First-principles data

Crystal; System; Functional; Remark; Isotropic ⁴⁷Ti hyperfine coupling a [MHz]
rutile titanium dioxide; v_O–Al_Ti, charge 0, spin 1/2, about C1 symmetry, nucleus: Ti with 6 O at 1.99 to 2.08 Å, with the most spin; r2SCAN on HSE06 geometries; "hardly checked against measurements for such a metal; much of the isotropic part may be the PAW potential's error; the orbital term is left out, and may be large; in a test radical the isotropic part was over 25% off the all-electron value"; 10.7